DFT results

Calculations on monoclinic PbHg2O4 (C2/m, #12) with r²SCAN yield a magnetic moment of 0.0 μB per atom.
Calculations on monoclinic SrCo4O8 (C2/m, #12) with r2SCAN+U yield a magnetic moment of 0.0 μB per atom.
Calculations on Ti6SiN4 (Cmcm) with r²SCAN yield a magnetic moment of 0.0 μB per atom.
With r²SCAN, we obtain for cubic PdGa2 (Fm-3m, #225) a magnetic moment of 0.0 μB per atom.
With r²SCAN, we obtain for monoclinic Ca2NiGe2 (C2/m, #12) a magnetic moment of 0.0 μB per atom.
With r²SCAN, we obtain for trigonal U2N3 (P-3m1, #164) a magnetic moment of 0.6 μB per atom.
With r²SCAN, we obtain for cubic Li6FeH8 (Fm-3m, #225) a magnetic moment of 0.0 μB per atom.
Calculations on orthorhombic Tl2Sr2O5 (Ima2, #46) with r²SCAN yield a magnetic moment of 0.0 μB per atom.